formula & symmetry & case & theory & remark & result \\
\hline
NiPtPdSi3 & P4mm & at 20 GPa & MACE-MPA-0 (machine-learned potential) & doubtful: it relaxed to a cell whose proportions differ from the given one's by over 8% & volume 12.3 Å³ per atom \\
TiPdGe & P-62m & - & r2SCAN+SOC & - & density of states within about 0.2 eV of the Fermi level 0.476 states/eV per atom \\
Ru$_2$NiPtSi$_2$ & P4/mmm, tetragonal & - & r2SCAN & - & density 11.15 g/cm³; mean distance to the nearest neighbour 2.479 Å; lattice constant a 2.885 Å; lattice constant c 9.162 Å; mean distance from the Pt site to its 8 nearest neighbours 2.826 Å \\
Sc$_4$RhCo$_2$Mg & R$\bar{3}$m, rhombohedral & constrained to the Sc$_4$RhCo$_2$Zn lattice & HSE06 & - & calculated band gap 0.00 eV \\
Ga6P3AsSb2 & P3m1 & - & PBEsol & - & shear modulus (Hill average) 40.46 GPa; Young's modulus (Hill average) 101.0 GPa; elastic constant C11 126.5 GPa; elastic constant C12 39.32 GPa; elastic constant C13 32.29 GPa; elastic constant C33 140.4 GPa \\
Hg$_3$Zn$_5$S$_5$Se$_3$ & P3m1, trigonal & +1% (0001) biaxial strain & Stillinger-Weber (force field) & - & energy relative to the unstrained cell 1.655 meV/atom; mean in-plane stress, positive in tension 1.163 GPa \\
Mn$_3$Co$_3$Ni$_2$ & Immm, orthorhombic & +1% (100) biaxial strain & PBEsol+DMFT & - & largest lasting moment of a d shell in the paramagnet 3.174 μB; largest instantaneous moment of a d shell 3.423 μB \\
AgPtCuAl$_5$ & P4mm, tetragonal & uniaxial strain ε = -1.5% along [001] & SevenNet-l3i5 (machine-learned potential) & - & volume 15.3 Å³ per atom \\
MnAl (manganese aluminum) & P4/mmm, tetragonal & uniaxial strain ε = -2.25% along [001] & MS-PBEl & - & volume 13.2 Å³ per atom \\
Pt3Se2 & R32 & - & rev-vdW-DF2 & without LO-TO splitting & highest zone-center phonon 205 cm⁻¹ \\
BaAg$_2$ & Cmmm, orthorhombic & - & rVV10 & - & density of states within about 0.4 eV of the Fermi level 0.440 states/eV per atom \\
SrPdS2O & Cmcm & - & PBEsol & without LO-TO splitting & highest zone-center phonon 521 cm⁻¹ \\
GaB$_2$P$_2$Sb & P3m1, trigonal & - & vdW-DF3-opt1 & doubtful: the gap is so narrow that the bands may be inverted & electron effective mass 0.34 electron masses \\
CuO$_2$ (copper peroxide) & I4$_1$/amd, tetragonal & - & r2SCAN+D3(BJ) & - & density 5.052 g/cm³; mean distance to the nearest neighbour 1.846 Å; lattice constant a 3.741 Å; lattice constant c 8.978 Å; shortest distance from Cu to another atom 1.846 Å \\
TiNbCo$_2$Si$_4$ & P$\bar{4}$m2, tetragonal & - & SevenNet-0 (machine-learned potential) & - & formation energy -0.44 eV per atom \\
NbTaGe & I4/mmm, tetragonal & - & r2SCAN & - & calculated band gap 0.00 eV \\